Simulation summary

With DFT (r2SCAN), we obtain for a (001)-oriented triclinic Ba$_{3}$Nb$_{2}$O$_{18}$P$_{4}$ surface (space group No. 2) (terminated by O over BaO) an out-of-plane displacement of outer oxygen atoms (positive away from the slab centre) of -0.01 Å.